Computed values

| Compound | Space group | Theory | Result |
|---|---|---|---|
| Ta3HfV2C6 | P4mm | HSE06 | mean density of states in a window of roughly ±0.4 eV centred on E_F 0.345 states/eV per atom |
| Ba4Zn | I4/m | optB88-vdW | ΔE_f -0.2 eV per atom |